{"compound": "RuCp2 adsorbed on hydroxylated monoclinic HfO2(-111), with 2.3 terminal OH and 2.3 bridging OH per nm²", "system": "coverage 0.76 per nm², intact", "method": "HSE06-D3//r²SCAN+rVV10", "remark": "not checked against measurements", "adsorption energy (negative if bound) [eV]": -0.90}
{"compound": "alpha-quartz silicon(IV) oxide", "system": "carbon-carbon pair (C_O–C_O), charge -1, spin 1/2, about C1 symmetry, nucleus: O with 2 Si at 1.60 to 1.65 Å, 2.86 Å from the atom with the most spin", "method": "HSE06", "net p spin on the atom (in its PAW sphere) [electrons]": 0.015}